Task: estimate the DFT (r2SCAN) result for Li₄Pb₂SnGeS₄Se₄ (P2) (remark: doubtful: the cell and its end members may not have kept one structure).
Answer: E_mix (ref. Li₂PbSnS₂Se₂ and Li₂PbGeS₂Se₂, both P2) 4.201 meV atom⁻¹